DFT results

Formula	System	Theory	Remark	Transition level above valence band of amorphous ZrO2 (0/-1) [eV]
Zr on Al's site near the interface of amorphous ZrO2 on amorphous Al2O3	1.0 Å into the amorphous Al2O3 from interface 1, at a site bonded to 5 O	HISS	one site in one model; a metastable level in HSE06; not converged with the cell's size; the same calculation in HSE06 missed its lab check	5.11